Simulation summary

- intermetallic TiNbPt₆ (space group P4/mmm, tetragonal): WC N(E) within ~0.2 eV of EF 1.105 states/eV per atom
- YLaPdCu (space group F-43m), on the lattice of YScPdCu: r2SCAN N(E) within ~0.2 eV of EF 0.683 states/eV per atom, Fermi velocity averaged over the Fermi surface 4.574 10⁵ m/s, Drude plasma energy ħω_p averaged over directions 5.190 eV, orientationally averaged ρλ figure of merit 10.23 10⁻¹⁶ Ω m²
- cobalt germanide Co₃Ge (space group I4/mmm, tetragonal): HSE06 N(E) within ~0.2 eV of EF 0.226 states/eV per atom, near-EF spin polarization 16.11 %, max. atomic spin moment ms 1.794 Bohr magnetons
- vanadium germanide VGe₂ (space group I4/mmm, tetragonal): r2SCAN N(E) within ~0.2 eV of EF 0.408 states/eV per atom, Fermi velocity averaged over the Fermi surface 5.188 10⁵ m/s
- calcium copper oxide Ca₂CuO₃ (space group Immm, orthorhombic), -2% biaxial strain in the (100) plane: r2SCAN N(E) within ~0.2 eV of EF 0.111 states/eV per atom, energy relative to the unstrained structure 12.26 meV per atom, average in-plane stress (σxx + σyy)/2 (tensile > 0) -8.203 GPa
- NbSn₂S₂Se₄ (space group P3m1, trigonal): PBEsol N(E) within ~0.2 eV of EF 0.348 states/eV per atom
- intermetallic TiPtAuCu (space group I4̄m2, tetragonal): PBEsol N(E) within ~0.2 eV of EF 0.804 states/eV per atom, Fermi velocity averaged over the Fermi surface 1.635 10⁵ m/s, Hill-averaged shear modulus GH 70.35 GPa, Hill-averaged Young's modulus 189.3 GPa, c11 255.7 GPa, c12 189.1 GPa
- MoSi2-type Ti2Pd (space group I4/mmm): r2SCAN N(E) within ~0.2 eV of EF 0.590 states/eV per atom, Fermi velocity averaged over the Fermi surface 4.497 10⁵ m/s